Simulation summary

formula & space group & case & functional & calculated band gap [eV] \\
\hline
intermetallic MgY$_4$In$_3$ & - & (100)-oriented film, about 10 Å thick ({110} on the underlying cubic axes), with Pb for the outermost In & DFT-HSE06 & 0.0 \\
Ba3Sr3Mg2 & Immm & - & DFT-HSE06 & 0.0 \\